DFT results

rhodium(III) oxide (Rh<sub>2</sub>O<sub>3</sub>) in R-3c, at 600 K; r²SCAN; frequency below which phonons contribute 50% of κ<sub>L</sub>: 103 cm⁻¹; frequency below which phonons contribute 90% of κ<sub>L</sub>: 229 cm⁻¹
Pr<sub>4</sub>Si<sub>3</sub>S<sub>12</sub> in R3c, at 600 K; r²SCAN; frequency below which phonons contribute 50% of κ<sub>L</sub>: 40 cm⁻¹; frequency below which phonons contribute 90% of κ<sub>L</sub>: 142 cm⁻¹
zinc telluride (ZnTe) in P6<sub>3</sub>mc; r²SCAN and r²SCAN+rVV10; max. polar LO freq.: 208 cm⁻¹ [lab value: ZnTe (zincblende, F-43m): zone-centre LO phonon 210 cm⁻¹ (298 K)]
iron orthogermanate (Fe<sub>2</sub>GeO<sub>4</sub>) in I4<sub>1</sub>/a; r²SCAN+U and PBEsol+U; static dielectric constant κ: 10.9
dysprosium osmium boride (DyOsB<sub>2</sub>) in Pnma; r²SCAN; plasma frequency: 1.9 eV; root-mean-square Fermi velocity: 0.22 ×10⁶ m/s; spin-summed density of states at the Fermi energy: 0.34 per eV per atom; electron-phonon coupling strength: 0.61; transport electron-phonon coupling constant: 0.59; median phonon energy weighted by α_tr²F(ω)/ω: 17 meV
barium platinum rhodium oxide (BaPtRhO<sub>6</sub>) in P312; r²SCAN (remark: without LO-TO splitting); highest-frequency Γ mode without LO–TO splitting: 647 cm⁻¹
BaAu2SnS4 in I222; r²SCAN with spin–orbit coupling (remark: The undoped crystal's own electrons and holes change the coefficient by 10 μV/K or more up to 10¹⁸ per cm³ at 900 K, and the second set's often at heavier doping and lower temperature too. Those values hang on the gap, and on giving electrons and holes the same relaxation time. r2SCAN usually makes a gap too narrow. HSE06 gives these bands a gap of 1.46 eV); intrinsic conductivity per unit relaxation time (σ/τ) at T = 600 K: 0.00022 ×10¹⁸ per Ω m s; intrinsic conductivity per unit relaxation time (σ/τ) at T = 900 K: 0.0093 ×10¹⁸ per Ω m s
RbC<sub>4</sub>N<sub>5</sub> in P2<sub>1</sub>/c, p-type carriers; r²SCAN with spin–orbit coupling (remark: The holes are so heavy that they may hop rather than move in bands, which the calculation assumes); thermoelectric power at room temperature and a carrier density of 1e+18 cm⁻³: 739 uV/K; thermoelectric power at room temperature and a carrier density of 1e+19 cm⁻³: 540 uV/K; thermoelectric power at room temperature and a carrier density of 1e+20 cm⁻³: 342 uV/K; thermoelectric power at room temperature and a carrier density of 1e+21 cm⁻³: 141 uV/K
kesterite-type Cu<sub>2</sub>ZnGeTe<sub>4</sub>; r²SCAN+rVV10; square root of the per-axis mean-square displacement (MSD) of Cu at 298 K: 0.125 Å; square root of the per-axis mean-square displacement (MSD) of Zn at 298 K: 0.122 Å; square root of the per-axis mean-square displacement (MSD) of Ge at 298 K: 0.100 Å; square root of the per-axis mean-square displacement (MSD) of Te at 298 K: 0.103 Å
neodymium copper oxide (Nd<sub>2</sub>Cu<sub>2</sub>O<sub>5</sub>) in Pbam, at 300 K; r²SCAN; lattice thermal conductivity along the a axis within a single 100 nm grain: 1.9 W/m·K; κ<sub>L</sub> along b in a single 100 nm grain: 1.8 W/m·K; lattice contribution to the thermal conductivity along c within one grain of size 100 nm: 3.2 W/m·K
zinc scandium aluminum oxide (Zn<sub>3</sub>ScAlO<sub>6</sub>) in R3m; r²SCAN; gravimetric heat capacity at constant volume (298 K): 0.567 J g⁻¹ K⁻¹
barium niobium oxide (BaNbO<sub>3</sub>) in P6<sub>3</sub>/mmc, conduction-band electrons; HSE06 with spin–orbit coupling; thermoelectric power at 600 K and a carrier density of 1e+18 cm⁻³: -641 uV/K; thermoelectric power at 600 K and a carrier density of 1e+19 cm⁻³: -449 uV/K; thermoelectric power at 600 K and a carrier density of 1e+20 cm⁻³: -258 uV/K; thermoelectric power at 600 K and a carrier density of 1e+21 cm⁻³: -100 uV/K
alpha-gold monoselenide, conduction-band electrons; r²SCAN with spin–orbit coupling (remark: The undoped crystal's own electrons and holes change the coefficient by 10 μV/K or more up to 10²⁰ per cm³ at 300 K, up to 10²¹ at 600 K and up to 10²¹ at 900 K, and the second set's often at heavier doping and lower temperature too. Those values hang on the overlap, and on giving electrons and holes the same relaxation time. r2SCAN can close a real gap. HSE06 gives these bands no gap); maximum power factor per unit relaxation time (PF/τ) at room temperature: 2.6 ×10¹⁰ W/(m K² s); maximum power factor per unit relaxation time (PF/τ) at 600 K: 8.2 ×10¹⁰ W/(m K² s); maximum power factor per unit relaxation time (PF/τ) at 900 K: 15 ×10¹⁰ W/(m K² s)
ytterbium oxychloride (YbOCl) in R-3m; r²SCAN+rVV10 and HSE06; static dielectric constant κ: 7.2
aluminum chloride AlCl3 in C2/m, monoclinic; r²SCAN and r²SCAN+rVV10; high-frequency dielectric constant: 2.98; phonon contribution to the static permittivity: 2.44; index of refraction (n): 1.73; optical anisotropy Δn: 0.097; sub-bandgap reflectance: 0.071; α<sub>e</sub>: 8.39 Å³ per formula unit [lab value: refractive index 1.56 (at 589 nm)]
hafnium (Hf) in P6<sub>3</sub>/mmc; r²SCAN; square root of the per-axis mean-square displacement (MSD) of Hf at 0 K: 0.033 Å